Computed values

HSE06-D3(BJ)//r2SCAN+rVV10 run on H-terminated Si(100)-(2×1) with one H per dimer atom, reaction Si-H* + WCl5 → Si-WCl4* + HCl (ligand exchange on a hydrogen-ended surface), 1.18 nm² supercell (remark: its k-points omit Γ, so the gap may be too wide) finished: E_LUMO of the reacted slab vs. vacuum (any gas-phase product removed) = -4.61 eV